Calculations on orthorhombic Ga$_2$NiSc (space group Cmcm, no. 63) (DFT-r2SCAN optimised structure, a$_0$ < c$_0$ < b$_0$) with r2SCAN yield a product ρλ of resistivity and mean free path (constant mean free path, along a) of 11.3 ×10⁻¹⁶ Ω m², a product ρλ of resistivity and mean free path (constant mean free path, along b) of 18.4 ×10⁻¹⁶ Ω m², a product ρλ of resistivity and mean free path (constant mean free path, along c) of 19.8 ×10⁻¹⁶ Ω m² and a product ρλ of resistivity and mean free path (constant mean free path, from the conductivity's mean over directions) of 15.5 ×10⁻¹⁶ Ω m². Calculations on Ir Σ5 (001) twist GB (fcc) with F (0.74 nm² per solute atom) with r2SCAN (remark: only its sign was checked against measurements) yield a Rice-Wang change in the work of separation per solute atom (negative if embrittling) (solute at its most stable site on either fracture surface) of -3.04 eV and a change in the work of separation per area (solute at its most stable site on either fracture surface) of -0.66 J/m². Calculations on the surface reaction SiFI* → SiI* + F* on the Si-terminated MnP-type RhSi(011) surface (axes b < a < c) with r²SCAN+rVV10//rev-vdW-DF2 (remark: the same calculation in rev-vdW-DF2 missed its lab check) yield an activation barrier from the adsorbed reactant of 0.61 eV. Calculations on I⁻ production by DEA to gas-phase CHCl$_2$I with CHCl$_2$ as the neutral fragment with B2GP-PLYP-D3(BJ)//ωB97X-D3(BJ) (remark: not checked against measurements) yield a thermochemical threshold energy at 0 K of -1.08 eV. With PBEsol, we obtain for polar orthorhombic (Pca21) Hf$_{0.5}$Zr$_{0.5}$O$_2$ with Sc on 6.25% of the cation sites and compensating vacancies on 1.56% of the O sites ((001)-oriented film at -1% epitaxial strain, biaxial, one Hf$_{15}$Zr$_{15}$Sc$_2$O$_{63}$ special quasirandom structure, uniform switching through the t-phase) (remark: not checked against measurements) a switching barrier of 45.6 meV per formula unit, an energy of the reversed state relative to the start, with the dopants left in place of 5.9 meV per formula unit and a spontaneous polarization (half the charge switched along c) of 53.5 μC/cm². With PBE0-D3(BJ)//ωB97X-D3(BJ), we obtain for the gas-phase protolysis WH2Cp2 + HI → WHCp2I + H2 (remark: the same calculation in ωB97M-V missed its lab check on transition metals' reaction enthalpies) a reaction enthalpy at 298 K of -75.7 kJ/mol. With r²SCAN+rVV10 + transition-state theory with a kT/h prefactor, we obtain for an O vacancy near the interface of Si4O5N2 on Si(001) (4.7 Å into the amorphous Si4O5N2 from interface 1, total charge 0, reaction: among the atoms of Si-Si + H2O, a step that breaks O-H and forms Si-H) (remark: one path at one site in one model; a more direct path may be much lower; may include a change elsewhere in the stack; not checked against measurements) a log10 of the zero-point-corrected forward rate per second (at 125 °C) of 10.9, a log10 of the zero-point-corrected forward rate per second (at 400 °C) of 12.0, a log10 of the zero-point-corrected reverse rate per second (at 125 °C) of -31.6 and a log10 of the zero-point-corrected reverse rate per second (at 400 °C) of -13.2. With DD-PBE0, we obtain for nitrogen substituting for oxygen in amorphous indium zinc oxide with In:Zn = 1:3 (remark: a learned potential made the glass; not checked against measurements, and a related check on crystals missed; a single hole may be bound too weakly) a standard deviation over sites of the effective correlation energy U of 0.30 eV. Calculations on gaseous Sb(vinyl)Cl2 (name: dichloro(vinyl)antimony) with CCSD(T)//ωB97X-D3(BJ) (remark: not checked against measurements) yield a vertical ionization energy of 9.75 eV, an adiabatic ionization energy of 9.32 eV, a vertical electron affinity of 0.13 eV, an adiabatic electron affinity of 1.70 eV and an anion vertical detachment energy of 3.26 eV. With r2SCAN, we obtain for a Zn atom (neighbours O at 1.94, 2.01, 2.06 and 2.13 Å; H at 1.91 Å; nearest metal Zn at 2.99 Å; 1.91 Å from the defect) at interstitial H (charge -1; as H on metal; nearest metals Zn at 1.9 Å, In at 1.9 Å, In at 2.1 Å, In at 3.2 Å and In at 3.3 Å) in amorphous InGaZnO_x (In/Ga/Zn molar ratio 2/2/1) (remark: such values missed their lab check; a learned potential made the glass; usually not the lowest form at this charge; the sign means little, as η is near 1) a quadrupole coupling C_Q of ⁶⁷Zn of -18.2 MHz and a field-gradient asymmetry η of 0.95. With HSE06-D3//r²SCAN+rVV10, we obtain for 1,3-dimethylimidazol-2-ylidene adsorbed on bare Cu2O(111) (coverage 0.81 per nm², intact) (remark: at best metastable, as a reacted form is lower in r2SCAN+rVV10) an adsorption energy (negative if bound) of -2.69 eV. Calculations on the dissociation of AsF$_2$⁻ into AsF⁻ and F in the gas phase with ωB97M-V//ωB97X-D3(BJ) (remark: not checked against measurements) yield a dissociation energy at 0 K of 4.71 eV. With one-shot HSE06 on r²SCAN+rVV10 orbitals and geometries, we obtain for an isolated slab with 3 metal-atom layers built from bulk P42/nmc ZrO$_2$ in the (112) orientation (indices based on a 3.6 × 3.6 × 5.2 Å unit cell, bare surfaces, symmetry preserved) (remark: not checked against measurements; keeps its phase only while its symmetry is held) a surface energy (mean of both faces) of 1.69 J/m² and an energy relative to the bulk monoclinic (P21/c) phase of 1399.6 meV per cation. Calculations on the (100) surface of tetragonal copper dialuminide (CuAl$_2$) (space group I4/mcm, no. 140) (outer planes as cut: Al2/Al2/Cu2/Al2 at depths of 0.0/1.1/2.1/3.0 Å, axes: 6.0 × 6.0 × 4.9 Å) with rev-vdW-DF2 (remark: not checked against measurements) yield a work function of 4.50 eV. With rev-vdW-DF2, we obtain for atomic F adlayer on Co/Si-terminated CoSi(100) (in-plane cell area 1.17 nm²) (remark: the surface itself rearranges; at best metastable in rev-vdW-DF2) a work function (7.7 per nm²) of 6.50 eV and a mean Bader charge per adsorbate (7.7 per nm²) of -0.83 e. With HSE06, we obtain for a Ga$_{\mathrm{i}}$ center in monoclinic gallium(III) oxide (total spin moment of 0 μB in the +3 charge state and 1 μB in the +2 charge state) (remark: one charge is never the lowest (negative U); the host also self-traps holes; such energies were too low in their lab check) a vertical emission energy if radiative (hole capture at charge +2) of 2.07 eV. Calculations on the gas-phase dissociative electron attachment e⁻ + BH2F → BH2 + F⁻ with r²SCAN-D4//ωB97X-D3(BJ) (remark: not checked against measurements) yield a thermochemical threshold energy at 0 K of 3.83 eV. With r²SCAN+rVV10, we obtain for 6.25 cat% La-doped polar orthorhombic ZrO$_2$ (Pca21) with charge-compensating vacancies on 1.56% of the oxygen sites and dopants sequentially filling neighboring cation layers perpendicular to the c axis (shift-across path via Pbcm (O crosses the cation planes), homogeneous reversal, Zr$_{30}$La$_2$O$_{63}$ cell, zero stress) (remark: this method missed its lab check; real films switch at far lower fields) an intrinsic coercive field from the path's steepest slope (forward) of 12.7 MV/cm and an intrinsic coercive field from the path's steepest slope (backward) of 13.3 MV/cm. Calculations on Sc-doped wurtzite GaN with Sc on 25% of cation sites, filling adjacent (0001) planes one after another (no external stress, supercell composition Ga$_{36}$Sc$_{12}$N$_{48}$) with r2SCAN (remark: not checked against measurements) yield a static permittivity perpendicular to c (at fixed strain) of 10.81 and a static permittivity along c (at fixed strain) of 11.46. Calculations on the gas-phase dissociation CF3CF2CHF2 → CHF2CF2 + CF3 (parent molecule: 1,1,1,2,2,3,3-heptafluoropropane) with PBE0-D3(BJ)//ωB97X-D3(BJ) (remark: not checked against measurements) yield a bond dissociation energy at 0 K of 3.73 eV. Calculations on an O atom (bonded to 1 In, 1 Ga and 1 Zn; 3.14 Å from the defect) at an O vacancy (charge 0; the missing O was bonded to 1 In, 1 Ga and 1 Zn; nearest metals Ga at 1.4 Å, Zn at 1.6 Å, In at 2.4 Å, Ga at 3.1 Å and In at 3.4 Å) in amorphous InGaZnO_x (In/Ga/Zn molar ratio 1/3/2) with HSE06 on r²SCAN geometries (remark: such values missed their lab check; a learned potential made the glass) yield a quadrupole coupling C_Q of ¹⁷O of 5.80 MHz. With r²SCAN+rVV10, we obtain for a Pca2_1 Hf$_{0.5}$Zr$_{0.5}$O$_2$(001) ferroelectric capacitor with Si-terminated CoSi$_2$(001) electrodes under short-circuit boundary conditions (16 cation planes thick, ordered alloy, fluorite-type CoSi2 strained to fit the film, abrupt single-domain model, polarization counted from cubic fluorite, planes counted from the interface that the polarization points away from) (remark: not checked against measurements; the electrode is strained by up to 5.1%) a density of states at the Fermi level in cation plane 1 of 0.052 per eV per cation, a density of states at the Fermi level in cation plane 2 of 0.0058 per eV per cation, a density of states at the Fermi level in cation plane 3 of 0.00022 per eV per cation, a density of states at the Fermi level in cation plane 4 of 1.3e-05 per eV per cation, a density of states at the Fermi level in cation plane 5 of 8.9e-07 per eV per cation and a density of states at the Fermi level in cation plane 6 of 5.8e-08 per eV per cation. With r²SCAN+rVV10//rev-vdW-DF2, we obtain for the reaction Ti(CH3CH(CH3)O)2* → Ti(CH3CH(CH3)O)* + CH3CH(CH3)O* on Al-terminated γ-TiAl(110) (remark: the same calculation in rev-vdW-DF2 missed its lab check; the energy of spin polarization is rev-vdW-DF2's; the slab's lower magnetic state isn't used) an activation barrier from the adsorbed reactant of 1.44 eV. Calculations on the reaction [C6H17N2Si]* + Hf(OtBu)4 → OtBu* + [C6H17N2Si]Hf(OtBu)3* (Hf(OtBu)4 = tetrakis(tert-butoxo)hafnium) at a full inhibitor layer of bis(dimethylamino)dimethylsilane (bound by SiMe2(NMe2)2 → SiC6H17N2* + ½ H2; 1.9 per nm²), less one molecule per cell, on bare Ru(0001) (1.57 nm² cell, gas at 10 Pa) with transition-state theory on rev-vdW-DF2//r²SCAN+rVV10 (remark: not checked against measurements; from a constrained structure, not a true saddle; the final products' energy is unknown; with estimated vibrations) yield a log10 of the net rate per site in s⁻¹, ignoring competing reactions (150 °C) of -27.4, a log10 of the net rate per site in s⁻¹, ignoring competing reactions (250 °C) of -23.2 and a log10 of the net rate per site in s⁻¹, ignoring competing reactions (350 °C) of -20.3.